Calculated properties

1. Cs2ClBr [C2/m]: PBEsol (remark: doubtful) hole mass (harmonic mean over directions) 2.256 m_e
2. open-framework Si (Si24) [Cmcm], +1.5% biaxial strain in the (100) plane: r²SCAN+rVV10 hole mass (harmonic mean over directions) 0.294 m_e, energy relative to the unstrained cell 6.340 meV/atom, mean in-plane stress, positive in tension 3.038 GPa; vs experimental value: unstrained Si (phase not stated): hole mass = 0.16 m_e (lowest hole mass)
3. TlRbPb2I6 [P4/mmm]: PBE hole mass (harmonic mean over directions) 0.131 m_e
4. NaLi3H8N4 [C2]: PBEsol hole mass (harmonic mean over directions) 2.835 m_e